Within HSE06 ΔSCF on r2SCAN+rVV10 geometries, a surface Zr atom (bonded to 6 O, and to O of the adsorbate; 1.8 Å below the adsorbate-free surface's top heavy atom) beside reacted acetylacetone (enol) (split into C5H7O2 (on Zr) and H (on O)) on hydroxylated monoclinic ZrO2 (-111) facet with 4.5 μ-OH groups per nm² (0.75 nm⁻² coverage) (remark: its lab check passed, but had no case like this; other products may be lower; less sure for a transition metal in a compound) is found to have a zirconium 3d5/2 core-electron binding energy shift (ΔCEBE) from the same level in the substrate of 0.13 eV.